Crystal	Case	Functional	Remark	Gibbs energy change under standard-state conditions at 25 °C [kJ mol⁻¹]
aqueous conversion of [Ba(C2O4)(H2O)8] (tricapped trigonal prismatic, singlet, ligand bound by 1 carboxyl O) to [Ba(C2O4)(H2O)6] (dodecahedral, singlet, ligand bound by 2 carboxyl O)	balanced by liquid water; ligand, in any protonation state: oxalate	PBE0-D3(BJ)/SMD//B3LYP-D4 with no outer waters	not checked against measurements	-5.1